First-principles data

- a 3-atom Mn cluster on bare monoclinic HfO2(-111), lowest heaped or upright form: r2SCAN+rVV10 smallest Mn-Mn separation within the cluster 2.49 angstrom, minimum distance to surface O atoms 1.97 angstrom, total Bader charge of the cluster 0.62 e, Hirshfeld net spin population N↑ − N↓ of the cluster 3.3 μ_B, cluster/support interaction energy with the isolated cluster kept at its adsorbed geometry (positive for attraction) 3.26 eV
- the gas-phase dissociation MoO2Cl2(NHMe2) → MoOCl2(NHMe2) + O: r2SCAN-D4//ωB97X-D3(BJ) (remark: not checked against measurements; a ground state's spin is unsure) BDE at 0 K 5.97 eV
- Cl-covered Si(100)-p(2×1) with all dimers doubly occupied (one Cl per dimer Si), C atom (in CH3AlCl; bonded to 3 H and Al) of reacted AlMe2Cl (split into CH3AlCl2 (with Cl from the slab, with no bond to the surface) and CH3 (on Si)), coverage 0.85 per nm²: r2SCAN+rVV10 (remark: other products may be lower) bonded C–H distance 1.09 angstrom, bonded C–Al distance 1.93 angstrom, vertical position with respect to the top non-H surface atom prior to adsorption 2.7 angstrom
- gas-phase reaction SeH(NHMe) → Se + MeNH2: transition-state theory on PBE0-D3(BJ) (remark: not checked against measurements; the products need a change of spin) log10 k∞ (s⁻¹) at 200 °C -2.8, log10 k∞ (s⁻¹) at 300 °C 0.0, log10 k∞ (s⁻¹) at 400 °C 2.0
- Ni2Si (Pnma), Si vacancy: r2SCAN meta-GGA (remark: not checked against measurements; a lower path may exist) migration volume along a 6.8 Å³, attempt frequency for hops along the a axis (Vineyard theory) 8.9 THz, modulus of the transition state's imaginary vibrational frequency for the jump along the a axis 5.8 THz
- Mo/Ir(111) (single adatom, 1.5% biaxial compression): transition-state theory on RPBE with r2SCAN+rVV10's prefactor (remark: not checked against measurements) k_hop per path along the easiest direction (T = 25 °C) 7300 s⁻¹, k_hop per path along the easiest direction (T = 100 °C) 410000 s⁻¹, k_hop per path along the easiest direction (T = 250 °C) 4e+07 s⁻¹, k_hop per path along the easiest direction (T = 400 °C) 5.1e+08 s⁻¹
- amorphous InGaZnO4, O atom (bonded to 3 In and 1 Zn; 3.45 Å from the defect) at an O vacancy holding two H (charge +2; as one H on metal and a hydroxyl; the missing O was bonded to 2 Ga and 1 Zn; nearest metals Ga at 1.8 Å, Ga at 1.9 Å, Zn at 2.5 Å, Zn at 3.9 Å and Ga at 3.9 Å): LAK on r2SCAN geometries (remark: such values missed their lab check; a learned potential made the glass) oxygen-17 quadrupolar coupling C_Q -2.35 MHz
- *CH3C(C)C(C)CH3 → *CH3C(C)C(C)CH2 + *H over Ru(0001): RPBE//rev-vdW-DF2 (remark: not checked against measurements) energy of reaction with all species adsorbed separately 0.14 eV
- bare GaAs(110), Cl atom (in Cl3Hf; bonded to Hf; one of 3 alike) of the adsorbed product of the step HfCl4 → HfCl3* + Cl*, coverage 0.74 per nm²: HSE06 ΔSCF on r2SCAN+rVV10 geometries (remark: not checked against measurements; the product may have lower forms) ΔEB(Cl 2p3/2) relative to Hf-bonded Cl in HfCl4 gas -1.36 eV
- wurtzite ZnO (P63mc), N–vacancy defect pair (N_{O}–V_{O}), charge 0, spin 1/2, about Cs symmetry, nucleus: Zn with 1 N at 1.87 Å and 2 O at 1.96 Å, 3.39 Å from the atom with the most spin: r2SCAN on HSE06 geometries (remark: this charge is never the stable one; the isotropic part lacks core polarization) isotropic hyperfine coupling constant of ⁶⁷Zn -23.0 MHz, b(⁶⁷Zn) (hyperfine convention A∥ = a + 2b) 3.47 MHz
- hexagonal wurtzite AlN with a cation-site Be fraction of 8.33% and an anion-site O fraction of 8.33%, stress-free, one quasi-random Al44Be4N44O4 cell: HSE06 hybrid DFT (remark: not checked against measurements) lattice parameter a 3.093 angstrom, c 4.923 angstrom
- clean (110) surface of tungsten, C atom (in C4F3; bonded to F and C, and to 3 W of the surface) of reacted hexafluorobutadiene (split into 3 × F (on W) and C4F3 (on W)), coverage 0.88 per nm²: r2SCAN ΔSCF on r2SCAN+rVV10 geometries (remark: not checked against measurements; other products may be lower) C 1s binding energy shift with respect to C bound to 2 F and another C in gaseous C4F6 (adsorbate-free surface's work function added) -5.51 eV, C 1s core-level shift in the initial-state approximation (referenced to C bonded to 2 F and C in gas-phase C4F6, with the pre-adsorption work function added) -1.78 eV, core-hole relaxation part of the work-function-corrected ΔEB(C 1s) w.r.t. C attached to 2 F and C in gas-phase C4F6 (adsorbate-free surface's φ added) -3.73 eV
- bare NiSi(010), in the setting Pnma, whose b is the shortest axis, surface Si atom (bonded to 4 Ni, and to O of the adsorbate; 0.1 Å above the adsorbate-free surface's top heavy atom; one of 2 alike) beside reacted O2 (split into 2 × O (on Si)), coverage 0.89 per nm²: r2SCAN on r2SCAN+rVV10 geometries (remark: the thin slab distorts; the surface is metastable, as it has a lower form; other products may be lower) net Bader charge of the silicon atom in the ground state 1.13 e, final-state partial charge on Si from Bader analysis, including the charge of the core hole 0.50 e
- Mo (Im-3m), H interstitial defect, under 1 bar of H2, if no compound forms: r2SCAN meta-GGA log10 of the equilibrium concentration of dissolved H in atoms per host atom at 100 °C -11.8, log10 of the equilibrium concentration of dissolved H in atoms per host atom at 400 °C -7.8, log10 of the equilibrium concentration of dissolved H in atoms per host atom at 800 °C -6.0
- a-In-Zn-O (cation ratio In:Zn = 1:3), O atom (bonded to 1 In and 3 Zn; to 1 In and 2 Zn without the defect; 2.68 Å from the defect) at interstitial H (charge -1; as H on metal; nearest metals Zn at 1.7 Å, In at 1.9 Å, Zn at 2.6 Å, Zn at 2.8 Å and Zn at 3.2 Å): r2SCAN meta-GGA (remark: not checked against measurements; a learned potential made the glass; usually not the lowest form at this charge; without the cell's charged background, about 0.2 eV higher per unit of positive charge; with the core hole its sign may differ) initial-state ΔBE(O 1s) vs. the O mean in the defect-free film -0.36 eV, initial-state O 1s core-level binding energy shift relative to the same atom in the defect-free structure -0.10 eV
- clean (111) surface of copper, intact adsorbed EtCOOH, coverage 1.14 per nm²: r2SCAN on r2SCAN+rVV10 geometries work function with the adsorbate present 3.79 eV
- fourth transition state in the aqueous cleavage of the Ge-O bond of Ge(OH)3-OGe(OH)3 (a cluster model of GeO2) by acid hydrolysis with H3O⁺, 3 further explicit waters, etchant at 1 mol/L, associative path; at this point: Ge-O breaks: B3LYP-D4/C-PCM Ge–O_LG distance (LG: leaving group) 2.380 angstrom, imaginary frequency magnitude 76 cm⁻¹
- SiH3(NiPr2) adsorbed on bare Ge(100), with buckled dimers (p(2×2)), coverage 0.78 per nm², intact: r2SCAN+rVV10 net charge of the adsorbed species by Bader partitioning 0.09 e, E_vac(after adsorption) − E_vac(before adsorption) -0.84 eV
- amorphous In-Ga-Zn oxide (In:Ga:Zn = 2:1:1), Zn atom (bonded to 4 O; 3.16 Å from the defect) at an O vacancy (charge +2; the missing O was bonded to 2 In and 1 Zn; nearest metals In at 2.2 Å, Zn at 2.4 Å, In at 2.4 Å, In at 3.1 Å and Zn at 3.2 Å): HSE06 on r2SCAN geometries (remark: such values missed their lab check; a learned potential made the glass) ⁶⁷Zn C_Q 48.7 MHz
- methylated a-SiO2 representing SiOCH, with surface densities of 2.8 nm⁻² for Si-CH3 and 1.4 nm⁻² for OH, reaction O-H* + Ru(C6H6)(chd) → O-Ru(C6H6)(chd·H)* (Ru(C6H6)(chd) = (benzene)(1,3-cyclohexadiene)ruthenium) at a full inhibitor layer of bis(dimethylamino)dimethylsilane (bound by SiMe2(NMe2)2 + H* → SiC4H12N* + C2H7N; 0.7 per nm²), 1.45 nm² cell: r2SCAN+rVV10 (remark: not checked against measurements; a spectator ligand has slipped on or left its metal; one patch of a glass that a learned potential made; the slab may have a lower form) ETS − E(separated reactants) 1.50 eV, activation barrier relative to the adsorbed state 2.17 eV, shift of the transition-state energy by the inhibitor, inhibited less uninhibited surface, each at its best site 1.31 eV
- WF6 on the (0001) face of β-Si3N4 with surface densities of 6.0 nm⁻² F and 6.0 nm⁻² NH, coverage 0.67 per nm², intact: ωB97M-V//r2SCAN+rVV10 (remark: not checked against measurements) adsorption energy, negative when adsorption is favourable -0.36 eV
- Si in place of Zn at the 180° domain wall on (21-30) in wurtzite ZnO, an IDB* with a kink every 2½ cells, whose step moves those kinks, charge +2, one defect per 89 Å² of wall: LDA on r2SCAN+rVV10 geometries (remark: not checked against measurements; uncorrected for its images' field, which can attract the wall) barrier to the wall stepping through the defect in the more favorable direction 0.738 eV, barrier to the wall stepping through the defect in the less favourable direction 0.747 eV, overall barrier to wall passage through the defect, lower-barrier direction 0.738 eV, overall migration barrier of the domain wall past the defect in the harder direction 0.864 eV
- BN (F-43m), C–vacancy defect pair (C_{B}–V_{N}), in its lowest form at each charge: HSE06 hybrid DFT (remark: the pair may not be bound; not checked against measurements) relaxation volume in charge state +2 with the Fermi level at the valence band maximum -0.2 Å³, trace of the relaxation volume tensor for q = +2, EF at the CBM 0.8 Å³, slope of defect formation energy vs. (001) biaxial tensile strain, charge state +2, Fermi level at VBM 9 meV/%, strain derivative of the defect formation energy for uniaxial stress along [110] (tensile strain positive), charge state +2, EF at the VBM, minimum over defect orientations -2 meV/%, maximum strain derivative of the defect formation energy over orientations, uniaxial tension along [110], charge state +2, Fermi level at the VBM 11 meV/%
- one As atom filling a single Ti vacancy 1.3 Å beneath the Al-terminated (110) facet of Al3Ti, As relaxes off the site: rev-vdW-DF2 (remark: this method missed its lab check on pure metals) As-on-Ti defect formation energy E_f (chemical potentials: gas-phase AsH3 − 3/2 H2 for As, elemental solid for Ti) 0.80 eV, energy change on moving the impurity to this site from an equivalent site 4.0 Å below the surface -0.07 eV